First-principles data

Compound, Symmetry, System, Functional, Result
orthorhombic SbF3, Ama2, -, rVV10, minimum optical phonon frequency ω_min at the Γ point (imaginary modes negative) 65.44 cm⁻¹
trigonal LaY2LuO6, P3m1, under biaxial strain of -1.5% in the (0001) plane, r²SCAN, "minimum optical phonon frequency ω_min at the Γ point (imaginary modes negative) 66.95 cm⁻¹; relative permittivity ε_r (electronic contribution, averaged over directions) 4.250; static refractive index n(0) averaged over directions 2.062; extraordinary minus ordinary refractive index -0.054"